Computed values

compound & symmetry & system & functional & In-As bond length (most elongated bond of this type) under a shear strain of 0% [Å] & In-As bond length (most elongated bond of this type) under a shear strain of 1.4% [Å] & In-As bond length (most elongated bond of this type) under a shear strain of 3.5% [Å] & In-As bond length (most elongated bond of this type) under a shear strain of 7% [Å] & In-As bond length (most elongated bond of this type) under a shear strain of 10.5% [Å] & In-As bond length (most elongated bond of this type) under a shear strain of 14% [Å] \\
\hline
indium(III) arsenide & #216 & under (110)[1$\bar{1}$0] shear, all other stress components relaxed & r²SCAN & 2.646 & 2.646 & 2.646 & 2.647 & 2.650 & 2.653 \\